First-principles data

Formula, Case, Method, Remark, Shortest bond length Zn-O [Å], Longest bond length Zn-O [Å], Bond length Zn-C (to the adsorbate) [Å]
hydroxylated wurtzite ZnO(0001) surface with 5.6 OH per nm² in bridge sites, "surface Zn atom (bonded to 3 O, and to C of the adsorbate; 1.0 Å below the adsorbate-free surface's top heavy atom) beside reacted AlEt3 (split into C4H10Al (on O) and C2H5 (on Zn)), coverage 0.92 per nm²", r2SCAN+rVV10, the slab has an unscreened polarization field; other products may be lower, 2.03, 2.04, 2.00